DFT results

compound  space group  case  theory  remark  energy of formation [eV]
Al2GaN3  P2  H_i^0 center, 24-atom supercell, referenced to the pure elements  SCAN  doubtful: it includes the strain energy of another functional's geometry  3.62
Al6NiRu  P-6m2  v_Al^0 center (next to 3 Ru), 32-atom supercell, referenced to the pure elements  LDA  -  1.41
Ga2AlN3  Cm  neutral Al-on-Ga antisite (site 3 of 4), 24-atom cell, from the pure elements  MACE-MPA-0 (machine-learned potential)  -  -1.87
Al2NP  R3m  neutral N vacancy, 28-atom cell, from the pure elements  r2SCAN  -  4.02
ordered NaReAs0.5P0.5  P4mm  v_Re^0 center, +3% biaxial (001) strain, 24-atom supercell, elemental reference states  PBE  -  -0.28
PbS2Zn  P63mc  Pb_S^0 center (4-fold site), 32-atom supercell, referenced to the pure elements  rev-vdW-DF2  -  2.81
Ga2SeS  P-6m2  neutral Se vacancy, 32-atom cell, from the pure elements  PBE+D3(BJ)  -  2.67
Al2Mg  P-3m1  v_Mg^0 center, Al-rich environment, 24 atoms per supercell  r2SCAN  doubtful: it includes the strain energy of another functional's geometry  0.92
ordered BiSbSe0.5Te2.5  Cm  v_Bi^0 center (site 2 of 2), 30-atom supercell, referenced to the pure elements  r2SCAN+D3(BJ)  -  2.39
Sr3GaP3  Cmce  neutral Sr vacancy (7-fold site), 28-atom cell, from the pure elements  PET-OMat-S+D3(BJ) (machine-learned potential)  -  4.40
ordered Si0.5Ge0.5  P1  H_i^0 center, Si-rich environment, 32 atoms per supercell  PBEsol  -  1.34
C3Ti2Zr  P-3m1  v_Zr^0 center, 24-atom supercell, referenced to the pure elements  optB86b-vdW  doubtful: it includes the strain energy of another functional's geometry  8.76
CdTi2  I4/mmm  v_Ti^0 center, Ti-rich environment, 27 atoms per supercell  PBE  -  2.59
lithium nitrate  R-3c  v_N^0 center, 40-atom supercell, referenced to the pure elements  PBEsol  -  2.96
1T-TiSe2  P-3m1  neutral Li interstitial, 27-atom cell, Se-rich  LDA  doubtful: it includes the strain energy of another functional's geometry  -1.80
ZnCd3Se4  P-43m  neutral H interstitial, 32-atom cell, from the pure elements  PBE  -  1.65